Task: estimate the DFT-HSE06 result for Pt₂Se₅Ta₂Te₃ (space group P3m1, #156).
Answer: theoretical VBM–CBM gap 0.00 eV

Q: What does DFT (LDA) give for Ag₃Cu₄Pt (space group Pmm2, #25)?
A: The electronic DOS in a window of about ±0.2 eV centered on the Fermi energy is 0.247 states/eV per atom.